Computed values

At the vdW-DF level, LiS2Sc in P3m1 (ε_biax = +1% in the (0001) plane) shows a theoretical band-gap energy of 0.8 eV.
At the GFN1-xTB (tight binding) level, SnSi7C8 in P3m1 (+1.2% biaxial strain in the (0001) plane) shows a theoretical band-gap energy of 2.1 eV.
According to GW (G₀W₀@PBE), Ti2SiO6 in C2 has a theoretical band-gap energy of 6.3 eV.
At the DFT-HSE06 level, Ge3O8Ti in C2/m shows a theoretical band-gap energy of 3.4 eV.
At the DFT (LDA) level, GaInN4Sc2 in P2_1/m shows a theoretical band-gap energy of 1.3 eV.
At the GLLB-SC level, ordered Ge0.25Si0.75O2 in P2/m (uniaxially strained by -2.4% along [100]) shows a theoretical band-gap energy of 6.5 eV.
At the vdW-DF-C09 level, Ti2SSe2Te in Cm (on the lattice of Hf2SSe2Te) shows a theoretical band-gap energy of 0.0 eV.
According to HSE06@PBE, β-silicon carbide (ε_biax = -0.5% in the (001) plane) has a theoretical band-gap energy of 2.2 eV. In experiments on unstrained SiC (3C, F-43m), the band gap is 2.3 eV (indirect).
According to SCAN, Al2GaN4Sb in P-42m has a theoretical band-gap energy of 0.0 eV.
According to HSE06@PBE, ordered Hf0.4Zr0.6O2 in C2/m has a theoretical band-gap energy of 5.5 eV.
At the DFT-PBEsol level, GeMg2N4Si in Pc (uniaxially strained by +2.25% along [100]) shows a theoretical band-gap energy of 3.5 eV.
At the optB88-vdW level, ClCsI2Sn in Pmmm (ε_biax = -0.5% in the (001) plane) shows a theoretical band-gap energy of 1.7 eV.
According to DFT-HSE06, iron sulfarsenide (FeAsS) in P2_1/c (ε_biax = -0.75% in the (001) plane) (remark: doubtful: differences from other cells or methods may come from unequal k-meshes, smearings or other settings) has a theoretical band-gap energy of 1.5 eV. In the lab, unstrained FeAsS (P21/c) shows a band gap of 0.78 eV.
According to PBE+D3(BJ), Cl2CuI2Sb in P3m1 (pressurized to 2 GPa) has a theoretical band-gap energy of 0.0 eV.
At the DFT-PBE level, CuINZn in R3m shows a theoretical band-gap energy of 0.0 eV.
According to LDA (VWN), a 2D sheet of Bi2CrS2Te2 has a theoretical band-gap energy of 0.0 eV.